Simulation summary

formula, system, theory, remark, "Eb (>0 bound) vs. interstitial H at 6.9 Å in a-HfO₂, EF at Si mid-gap [eV]", "H binding energy (positive if bound) relative to interstitial H 6.9 Å into amorphous HfO₂, Fermi level at the CBM of Si [eV]"
an O vacancy with added H near the interface of HfO2 on Si(001), "2.7 Å into the amorphous HfO2 from interface 1, the upper (001) face of Si against HfO2", hybrid DFT (HSE06), one site in one model; a nearby site is lower; a lower state of another sort isn't counted; a lower structure may be missing; not checked against measurements, 0.09, 1.22